Computed values

half-Heusler TiNiSi
functional: DFT-HSE06
calculated band-gap energy: 1.05 eV

Mg4Se3S (Pm-3m)
functional: DFT-r2SCAN
formation energy from the elements: -1.50 eV/atom

tetragonal rutile stannic oxide, -3% biaxial strain parallel to (001)
functional: AM05+SOC
E_strain: 21.69 meV per atom
mean in-plane stress σ_∥ (positive = tensile): -9.461 GPa

B1 lead(II) telluride
functional: DFT-PBEsol
bulk modulus K: 45 GPa
experimental value: bulk modulus = 41.1 GPa (303 K)